Computed values

- asymmetric 60° GB with boundary planes (9̄ 3 4) and (5̄ 1̄ 20) in WSi₂ with the C11b structure: DFT (PBEsol) (remark: not checked against measurements) EGB 1.61 J/m2
- asymmetric 26.5° grain boundary (7 -12 4)/(-13 -6 2) (Σ19) in fcc Cu: r2SCAN meta-GGA (remark: not checked against measurements; may depend on the cell's size) EGB 1 J/m2
- the Σ55 (9-52)[11-2] symmetric tilt grain boundary in fcc Al: r2SCAN meta-GGA (remark: this method missed its lab check) EGB 0.653 J/m2, area-normalised excess volume 0.38 Å
- the Σ67 (337)[1-10] symmetric tilt grain boundary in fcc Ag: DFT (PBEsol) (remark: the same calculation in r2SCAN missed its lab check; a lower structure may exist; may depend on the cell's size) EGB 0.457 J/m2
- asymmetric Σ3 [11̄0] tilt boundary joining the (554̄) and (1̄1̄8) planes of two body-centred cubic tantalum grains: RPBE (remark: the same calculation in r2SCAN missed its lab check) EGB 0.664 J/m2
- the asymmetric 33.6° grain boundary (-2 -13 5)/(-3 -3 2) (Σ33) in CsCl-type RuAl: r2SCAN meta-GGA (remark: not checked against measurements) EGB 1.67 J/m2
- Σ11 (441)/(-2-25)[1-10] asymmetric tilt grain boundary in CsCl-type IrAl: DFT (PBEsol) (remark: not checked against measurements) EGB 1.443 J/m2
- Σ21 (4-21)[11-2] symmetric tilt grain boundary in bcc W: DFT (PBEsol) (remark: the same calculation in r2SCAN missed its lab check) EGB 2.715 J/m2